SrCaAuZn3 (space group Cm)
functional: DFT (PBEsol)
volume: 21.4 Å³/atom

Co₂HfSi₂ (space group #139), Sb-on-Si substitution (SbSi), site fraction 1/10
functional: r2SCAN+SOC
remark: doubtful: it includes the strain energy of another functional's geometry
substitution energy: 2.50 eV

ordered Rb₀.₅Na₀.₅MgP (space group #99), Ba-on-Rb substitution (BaRb), site fraction 1/8
functional: DFT (PBEsol)
substitution energy: -0.30 eV

Na₂FeSe₂ (space group #72)
functional: HSE06 hybrid DFT
remark: not the ground state
largest spin moment on one atom: 3.521 μB

TaNbAs2 (space group Pc)
functional: DFT (PBEsol)
bulk modulus: 184 GPa

Y₂ZrP₃ (space group #139)
functional: r2SCAN+SOC
density of states within about 0.2 eV of the Fermi level: 0.253 states/eV per atom

Ba2MgBi2 (space group Ibam)
functional: DFT (PBEsol)
computed band gap: 0.51 eV

AgNiO2 (space group C2/m), (100) surface, 5.2 Å film
functional: HSE06 hybrid DFT
remark: doubtful: this k-mesh is coarse for a metal
ionization energy: 6.04 eV

TaRuRhGe (space group #119)
functional: DFT (PBEsol)
volume: 14.5 Å³/atom

ScNi₄Ga (space group #216), neutral Ni-site vacancy (VNi), vs. pure elements, 24 atoms/cell
functional: DFT-LDA
remark: doubtful: it includes the strain energy of another functional's geometry
formation energy: 1.69 eV

ZrNbSn (space group #139), (100) slab, 8.0 Å thick layer
functional: HSE06 hybrid DFT
remark: doubtful: it includes the strain energy of another functional's geometry
surface energy: 2.16 J/m2

Pb5SSe2Te2 (space group C2/m)
functional: revTPSS
hole mass (harmonic mean over directions): 0.157 m_e

Bi₂OSF₂ (space group #26), (110) slab, 3.4 Å thick layer
functional: DFT (PBEsol)
mean distance to the nearest neighbour: 2.223 Å
distance between the film's outermost nuclei: 3.011 Å
shortest distance between two atoms: 2.026 Å

Mg2Au2Ag3 (space group C2/m)
functional: EAM (force field)
remark: without LO-TO splitting
highest zone-center phonon frequency: 307 cm-1

ordered Cd₀.₇₅Hg₀.₂₅S₀.₅Te₀.₅ (space group #156), (112̄0) slab, 10.9 Å thick layer
functional: AM05
remark: doubtful: it includes the strain energy of another functional's geometry
surface energy: 0.15 J/m2

Cu2PtC6N8H6 (space group P-3m1)
functional: PBE0-1/3
computed widest gap near the Fermi level: 5.432 eV
computed gap between filled and empty levels: 5.432 eV